Calculated properties

Within r2SCAN ΔSCF on r2SCAN+rVV10 geometries, a surface Co atom (bonded to 9 Co, and to F of the adsorbate; 0.1 Å above the adsorbate-free surface's top heavy atom; one of 3 alike) beside reacted CF2 (split into CF (on Co) and F (on Co)) on bare (0001)-oriented cobalt surface (areal coverage of 1.19 per square nanometer) (remark: its lab check passed, but had no case like this; its calibration, in a metal, may not carry over; other products may be lower; about the mean of a spin-split line) is found to have a Co 2p3/2 binding energy (referenced to the Fermi level, calibrated to one measured line) of 778.36 eV.

Within DD-RSH-CAM, Al_Zn in Zn4SeS3 in P-43m (ordered phase of the alloy) is found to have a shortest Al–S separation, defect charge +1 of 2.26 Å and an Al dopant offset from the lattice site at q = +1 of 0.01 Å.

Within DFT (r2SCAN), Be migration by the vacancy mechanism in Ni3Si in Pm-3m (on Ni's site, paired with a vacancy of Ni, rich limits set by the pure elements or spontaneous vacancies, ignoring other compounds) (remark: this method missed its lab check; an upper bound; diffusion in real samples may be far faster) is found to have an activation energy for diffusion including vacancy formation in the nickel-rich limit of 2.65 eV and an activation energy for diffusion including vacancy formation in the silicon-rich limit of 2.07 eV.

Within optB88-vdW//rev-vdW-DF2, Ti(CH3)Cl3 adsorbed on the Al-terminated Al3Ti(110) surface pre-covered by 10.7 C nm⁻² (simulation cell of 1.4 nm² in the surface plane) (remark: the same calculation in rev-vdW-DF2 missed its lab check on clean surfaces; the surface itself rearranges; the layer rearranges into a lower form than its reference; an adsorbed state may be short-lived; it may split as it lands; may include a further rebuilding of the surface) is found to have a ΔE_ads (negative for stable adsorption) of -3.99 eV and an adsorption energy difference from the bare surface (positive if weaker) of -1.74 eV.

An In atom (neighbours O at 2.16, 2.23, 2.24, 2.27 and 2.29 Å; H at 1.86 Å; nearest metal Zn at 3.16 Å; 1.86 Å from the defect) at an O vacancy holding one H (charge +1; as H on metal; the missing O was bonded to 2 In and 2 Zn; nearest metals Zn at 2.2 Å, Zn at 2.3 Å, In at 2.3 Å, In at 2.6 Å and In at 3.0 Å) in amorphous indium zinc oxide with an atomic In:Zn ratio of 2:1 was studied in LAK ΔSCF on r2SCAN geometries (remark: not checked against measurements; a learned potential made the glass; without the cell's charged background, about 0.2 eV higher per unit of positive charge), where its core-electron binding energy shift ΔCEBE of In 3d from the In mean in the defect-free film equals -0.08 eV.

Within PBEsol on HSE06 geometries, C on N's site next to Li on Al's site in wurtzite AlN in P63mc (charge -2, spin 1/2, about C3v symmetry, nucleus: Al with 1 C at 1.89 Å and 3 N at 1.89 to 1.94 Å, 1.89 Å from the atom with the most spin, mean of 3 alike) (remark: the isotropic part lacks core polarization) is found to have a ²⁷Al isotropic hyperfine coupling constant of -28.3 MHz and a ²⁷Al dipolar hyperfine coupling b (A_∥ = a_iso + 2b) of 1.67 MHz.

the gas-phase protolysis Hf(OH)I3 + H2O → Hf(OH)2I2 + HI was studied in r2SCAN-D4//ωB97X-D3(BJ) (remark: the same calculation in ωB97M-V missed its lab check on transition metals' reaction enthalpies), where its reaction enthalpy ΔH_r (298 K) equals 1.6 kJ mol⁻¹.

Within DFT (r2SCAN), an O atom (bonded to 1 In and 2 Ga; 3.28 Å from the defect) at an O vacancy (charge 0; the missing O was bonded to 1 In and 2 Ga; nearest metals Ga at 1.6 Å, In at 1.7 Å, Ga at 2.8 Å, Ga at 3.2 Å and Ga at 3.6 Å) in amorphous 2:3:1 indium-gallium-zinc oxide (remark: such values missed their lab check; a learned potential made the glass; includes a lasting rearrangement of the glass) is found to have a nuclear quadrupole coupling constant C_Q of ¹⁷O of 5.58 MHz and a quadrupole asymmetry parameter η of 0.21.

An ordered monolayer of the phosphonic acid C2H7O3P (R-PO(OH)2 → RPO3H* + ½ H2, R = ethyl) on bare Ta(110) (4.35 molecules per nm², 1 per cell) was studied in r2SCAN+rVV10 on rev-vdW-DF2 geometries (remark: not checked against measurements), where its ΔE_rxn per molecule (vs uncoated surface + gas, negative if favourable) equals -3.38 eV and its φ (uncoated substrate) equals 5.01 eV.

A Hf atom (bonded to 5 O at 1.93 to 2.17 Å; 2.2 Å from the defect's centre; 0.8 Å into the amorphous SiO2 from the SiO2/Hf0.5Zr0.5O2 interface nearest the channel's lower face) at an O vacancy (charge 0; 0.8 Å into the amorphous SiO2 from the SiO2/Hf0.5Zr0.5O2 interface nearest the channel's lower face) in a stack of Si(001)/SiO2/Hf0.5Zr0.5O2 stack was studied in hybrid DFT (HSE06) (remark: one small model of the interface; atoms move off their sites), where its ground-state intrinsic atomic orbital charge q_IAO of Hf equals 1.62 e.

Mo diffusion by exchange with a vacancy in TiSi2 in Cmcm (Ti-site substitution plus Ti vacancy, a < c < b cell convention) was studied in PBEsol on r2SCAN geometries (remark: the same calculation in r2SCAN missed its lab check), where its activation energy for diffusion with a frozen-in vacancy concentration equals 5.03 eV.

bond scission in CH3OH* to give CH3* and OH* on Mo(110) with a pre-existing CH2CHCH2 adlayer of density 2.7 nm⁻² (simulation cell of 1.12 nm² in the surface plane) was studied in rev-vdW-DF2 (remark: not checked against measurements), where its surface reaction energy ΔE, each adsorbate in its own cell equals -1.73 eV.

Within r2SCAN on r2SCAN+rVV10 geometries, an O atom (bonded to C; O-C 1.14 Å; one of 5 alike) of intact adsorbed dicobalt hexacarbonyl tert-butylacetylene on bare (100)-oriented germanium surface with asymmetric dimers in a primitive (2×2) pattern (areal coverage of 0.78 per square nanometer) (remark: partly dissociated, with a bond stretched by over 18%) is found to have an O Bader charge (ground state) of -1.15 e and an initial-state O 1s CLS range over like atoms (max − min) of 0.60 eV.

Within r2SCAN+rVV10, antipolar orthorhombic (Pbca) ZrO2 with Al on 12.5% of the cation sites and Mo on 6.25% of the cation sites (stress-free, one quasi-random Zr26Al4Mo2O64 cell) is found to have a unit-cell volume per cation site of 32.69 Å³.

An O atom (bonded to 3 In and 1 Zn; 2.98 Å from the defect) at an O vacancy (charge +2; the missing O was bonded to 2 In and 2 Zn; nearest metals In at 2.1 Å, Zn at 2.4 Å, In at 2.6 Å, Zn at 2.8 Å and Zn at 2.8 Å) in amorphous 5:1:3 indium-gallium-zinc oxide was studied in LAK on r2SCAN geometries (remark: such values missed their lab check; a learned potential made the glass; includes a lasting rearrangement of the glass), where its nuclear quadrupole coupling constant C_Q of ¹⁷O equals -1.75 MHz.

Na migration by the interstitial mechanism in IrSi in Pnma (axes b < a < c) was studied in PBEsol on r2SCAN geometries (remark: not checked against measurements), where its activation energy for migration in the [010] direction equals 1.72 eV, its migration barrier in all three dimensions equals 2.12 eV, its solution energy at the highest saddle point, relative to bulk Na equals 5.16 eV, its energy of the true interstitial relative to the lowest-energy configuration, in which it occupies a host site equals 1.18 eV and its activation energy for migration as a true interstitial, with no stop on a host atom's site equals 0.94 eV.

Within hybrid DFT (HSE06), the B_Si–B_C complex in zinc-blende SiC (3C polytype, charge -1, spin 1/2, about C3v symmetry, nucleus: Si with 4 C at 1.89 to 1.90 Å, 4.66 Å from the atom with the most spin, mean of 3 alike) (remark: the isotropic part lacks core polarization) is found to have a smallest-magnitude principal value of the ²⁹Si hyperfine tensor of -22.5 MHz, a ²⁹Si A-tensor principal component of second-largest magnitude of -23.0 MHz and a ²⁹Si principal hyperfine coupling constant of largest magnitude of -33.9 MHz.

The band of the antisymmetric N-C stretch of CH3 bonded to N (mixed with the rock of CH3 bonded to N; the lower in wavenumber of 2 such; one mode per cell) at the reacting site after the step SiMe3* → SiMe2* + Me* (earlier: SiMe3(NMe2) dissociates at its bond to NMe2) on Ir(111) with no preadsorbed species (lateral cell size 1.0 nm²) was studied in rev-vdW-DF2 (remark: not checked against measurements; the product may have lower forms), where its surface-normal component of the infrared intensity per cell equals 0.0 km/mol.

Within r2SCAN-D4/SMD//B3LYP-D4, the aqueous cleavage of the Ge-O bond of Ge(GeH3)2(OH)-OGeH3 (a cluster model of germanium's native oxide) by H2O2 (keeping its O-O bond) (3 further explicit waters, etchant at 1 mol/L, associative path) (remark: this method missed its lab check; the change with temperature is unreliable) is found to have a log10 of the per-bond transition state theory rate in s⁻¹ at 80 °C in 1 M etchant of 0.9.

the reaction Al(CH3)3* → Al(CH3)2* + CH3* on Al/Co-terminated CoAl(110) precovered with 6.6 CO per nm² (0.91 nm² cell) was studied in r2SCAN+rVV10//rev-vdW-DF2 (remark: this method puts whole depositions too far uphill; an adsorbed state may be short-lived; the slab's lower magnetic state isn't used), where its surface reaction energy ΔE, each adsorbate in its own cell equals -1.23 eV.

Within PBE0-D3(BJ)//ωB97X-D3(BJ), the reactant complex of the gas-phase ligand exchange PtH(CH3)2Cp + AlH3 → PtH2(CH3)Cp + AlH2(CH3) (2S+1 = 1) (remark: not checked against measurements) is found to have an enthalpy minus the summed enthalpies of the isolated reactants, all at 298 K of -59.4 kJ mol⁻¹.

a vacuum-separated Hf0.5Zr0.5O2 (111) slab containing 6 cation planes and constructed from the non-centrosymmetric orthorhombic structure (space group Pca2_1) (polar axis c, Hf and Zr in alternate planes, with 1 × (OH⁻ added on the positive face and H⁺ added on the negative face), doped with 2 N for O and 1 O vacancy per 45 Å² cell, dopants in the outermost cation layer at the polarization's positive face) was studied in one-shot HSE06 on r2SCAN+rVV10 orbitals and geometries (remark: not checked against measurements; includes a lasting rearrangement of the host), where its reaction energy for N doping by NH3 with H2O given off equals 1.886 eV per N.

Within RPBE//r2SCAN+rVV10, the ligand transfer F* + Al(C2H5)3 → C2H5* + AlF(C2H5)2, which hands C2H5 to a top Al atom (originally bonded to 5 F) on α-AlF3(01-12) at its fivefold site (1.92 nm² cell) (remark: not checked against measurements) is found to have an E_ads of the reactant prior to reaction (more negative = stronger binding) of -0.35 eV, an energy of the adsorbed products relative to the separated reactants, before desorption of 0.64 eV and a net reaction energy including product desorption, relative to the separated reactants, for the lowest-energy surface form found of 0.73 eV.

Within RPBE on r2SCAN geometries, Os on C's site in MoC in P-6m2 (remark: not checked against measurements) is found to have a solution energy of Os relative to bulk Os and diamond of 7.17 eV.

B bound to the Al vacancy in Al3Nb in I4/mmm (energetically preferred Al site, B adjacent to 4 Nb and 8 Al, includes forming the vacancy, boron uptake from B2H6 giving off H2, removed atom going to pure aluminum) was studied in PBEsol on rescaled r2SCAN geometries (remark: not checked against measurements), where its solution energy without ZPE correction equals 1.87 eV and its solution energy E_sol with r²SCAN ZPE equals 1.48 eV.

Within DFT (r2SCAN), the Cl_i–C_Si complex in Si (total magnetic moment 1 μB for q = 0 and 0 μB for q = -1, metastable configuration at q = 0) (remark: it has rearranged away from the named sites; such values missed their lab check) is found to have a ΔE_rel at q = 0, initial geometry q = -1 of 0.18 eV, an electron–phonon coupling strength (Huang–Rhys factor) in charge state 0, from the geometry of charge state -1 of 13, an energy of the effective phonon mode at charge 0, 1D configuration coordinate for the 0/-1 transition of 14 meV, a ΔE_rel at q = -1, initial geometry q = 0 of 0.20 eV, an electron–phonon coupling strength (Huang–Rhys factor) in charge state -1, from the geometry of charge state 0 of 12 and an energy of the effective phonon mode at charge -1, 1D configuration coordinate for the 0/-1 transition of 17 meV.

Within r2SCAN on HSE06 geometries, the V_N–Sc_Ga complex in GaN (charge +2, spin 1/2, about Cs symmetry, nucleus: Ga with 4 N at 1.93 to 2.04 Å, 5.13 Å from the atom with the most spin) (remark: rough, as it's sensitive to the k-mesh; the isotropic part lacks core polarization; in a test radical the isotropic part was over 25% off the all-electron value) is found to have an isotropic hf interaction constant a of ⁶⁹Ga of 21.2 MHz and a Ga-69 dipolar hyperfine constant A_dip (A∥ = A_iso + 2A_dip) of 1.68 MHz.

The Hf_Zr–C_O complex in m-ZrO2 (charge -1, spin 1/2, on the O site with 4 Zr at a mean 2.21 Å, about C1 symmetry, nucleus: Zr with 6 O at 2.05 to 2.31 Å and 1 C at 2.27 Å, 2.27 Å from the atom with the most spin) was studied in DD-PBE0 on HSE06 geometries (remark: this charge is never the stable one), where its quadrupolar coupling constant of ⁹¹Zr equals -22.2 MHz and its Voronoi atomic spin population ρ equals 0.093 electrons.

Within HSE06+D3(BJ)//r2SCAN+rVV10, a single P adatom on bare MgO(100) (remark: not checked against measurements) is found to have an energy of adsorption from the free atom (negative for stable adsorption) of -1.460 eV.

a bilayer of H-WSeTe (Se-W-Te from the bottom) on H-WSeTe (Te-W-Se from the bottom) sliding from AbA BcB to AbA CaC stacking (stacking written from the bottom layer up, anion sites capitalized) was studied in optB86b-vdW (remark: not checked against measurements; sensitive to the choice of valence shells), where its interlayer cohesive energy equals 25.08 meV Å⁻², its sliding barrier ΔE equals 18.94 meV per unit cell, its interlayer sliding barrier per unit area equals 1.880 meV Å⁻² and its peak interlayer shear stress τ_max equals 484 MPa.

Within ωB97M-V//ωB97X-D3(BJ), gaseous Co(CO)(NMe3) (name: carbonyl(trimethylamine)cobalt) (remark: not checked against measurements) is found to have a first adiabatic ionization energy of 5.49 eV.

Within PBEsol (partly with r2SCAN force constants) + T-matrix and Boltzmann transport, As_N in InN (neutral charge state, isotropic average) (remark: the same calculation in r2SCAN missed its lab check; the host's gap nearly or wholly closes in this functional) is found to have a concentration of defects at which the phonon thermal conductivity at 300 K falls by 10% of 4.8e+18 cm^-3 and a concentration of defects at which the phonon thermal conductivity at 300 K falls by 50% of 8.6e+19 cm^-3.